Simulation summary

[PBEsol] SiO2 (amorphous, surface OH: 4.1 nm⁻²), band of the scissor of CH2 bonded to two C (mixed with the antisymmetric deformation of CH3 bonded to C; one mode per cell) at the reacting site before the step O-H* + O-Si(nPr)Cl2* → (O)2Si(nPr)Cl* + HCl (earlier: Si(nPr)Cl3 binds at O-H and loses Cl as HCl), simulation cell of 1.5 nm² (remark: such values missed their lab check in r2SCAN+rVV10; one small patch, and a learned potential made the glass): harmonic vibrational wavenumber ν̃ = 1411 1/cm